First-principles data

| Formula | Symmetry | Functional | Conduction-band effective mass [m_0] | experimental value |
|---|---|---|---|---|
| strontium niobium fluoride (SrNbF₇) | P2₁/m | r2SCAN | 19.00 | - |
| barium strontium titanium oxide (BaSr₃Ti₄O₁₂) | P4/mmm | r2SCAN | 0.71 | - |
| barium titanium ruthenium oxide (Ba₂Ti₃Ru₄O₁₈) | P2₁/c | r2SCAN | 1.80 | - |
| rhombohedral perovskite cesium germanium tribromide | - | r2SCAN+rVV10 | 0.31 | - |
| SmYO2(O2) | Cm | r2SCAN | 1.30 | - |
| rubidium actinium neptunium selenide (Rb₂AcNpSe₄) | P2/m | r2SCAN+rVV10 | 0.53 | - |
| LiGaBr4 | P21/c | r2SCAN+rVV10 | 0.61 | - |
| magnesium manganese selenide (MgMn₅Se₆) | C2/m | r2SCAN | 0.99 | - |
| metavariscite AlPO₄·2H₂O | - | r2SCAN | 0.51 | - |
| cesium potassium silver fluoride (CsKAgF₆) | C2 | r2SCAN | 33.00 | - |
| K3MnCl6 | P21/c | r2SCAN+U+rVV10 | 14.00 | - |
| C₈H₆AgNO₂ | P2₁/c | r2SCAN+rVV10 | 5.80 | - |
| zinc gallium fluoride (ZnGaF₅) | Immm | r2SCAN | 0.46 | - |
| yttrium scandium oxide (Y₇ScO₁₂) | C2/c | r2SCAN | 0.67 | - |
| FrTmO2 | P63/mmc | r2SCAN | 0.40 | - |
| 2H-gallium phosphide | - | r2SCAN | 0.30 | GaP (zincblende, F-43m): electron mass = 0.35 m_e (X minimum) |
| potassium silver scandium chloride (KAgScCl₅) | C2/c | r2SCAN+rVV10 | 2.00 | - |
| MnPS₄ | P-1 | r2SCAN+rVV10 | 0.83 | - |
| gadolinium indium iodide (GdInI) | P-3m1 | r2SCAN+rVV10 | 0.75 | - |
| Ac2MgFeO6 | C2/m | r2SCAN+U | 1.10 | - |
| francium zinc selenide (Fr₂Zn₂Se₃) | C2/m | r2SCAN+rVV10 | 0.20 | - |
| lithium mercury plutonium oxide (LiHgPu₂O₈) | Cmmm | r2SCAN | 0.60 | - |
| C₂₁H₁₉N₃O₄ | P1 | r2SCAN+rVV10 | 6.00 | - |
| thallium copper manganese bromide (Tl₂CuMnBr₅) | Cmc2₁ | r2SCAN+U+rVV10 | 0.61 | - |